First-principles data

DFT-r2SCAN run on HfO2 (Pca21) finished: largest longitudinal e = 1.36 C/m², largest longitudinal d = 2.9 pC/N, largest shear d = 6.5 pC/N, size of hydrostatic d = 6.9 pC/N, largest longitudinal g = 15.8 mV m/N, largest thickness coupling k2 = 2.6 %
DFT-r2SCAN run on CsBC3BrF9 (No. 198) finished: vibrational free energy (50 K) = 86 meV/atom, vibrational free energy (100 K) = 82 meV/atom, vibrational free energy (200 K) = 66 meV/atom, vibrational free energy (298 K) = 43 meV/atom, vibrational free energy (600 K) = -58 meV/atom, vibrational free energy (1000 K) = -243 meV/atom
HSE06 + spin-orbit coupling run on Pd2As (Cmc21), electrons finished: Seebeck coefficient at 900 K (doping 1e+18 per cm³) = 0 μV/K, Seebeck coefficient at 900 K (doping 1e+19 per cm³) = 0 μV/K, Seebeck coefficient at 900 K (doping 1e+20 per cm³) = 0 μV/K, Seebeck coefficient at 900 K (doping 1e+21 per cm³) = -3 μV/K
r2SCAN + spin-orbit coupling run on CdHgTeSe (No. 160), electrons (remark: The undoped crystal's own electrons and holes change the coefficient by 10 μV/K or more up to 10¹⁸ per cm³ at 300 K, up to 10¹⁹ at 600 K and up to 10¹⁹ at 900 K, and the second set's often at heavier doping and lower temperature too. Those values hang on the overlap, and on giving electrons and holes the same relaxation time. r2SCAN can close a real gap. HSE06 gives these bands a gap of 0.10 eV) finished: Seebeck coefficient at 600 K (doping 1e+18 per cm³) = -43 μV/K, Seebeck coefficient at 600 K (doping 1e+19 per cm³) = -86 μV/K, Seebeck coefficient at 600 K (doping 1e+20 per cm³) = -42 μV/K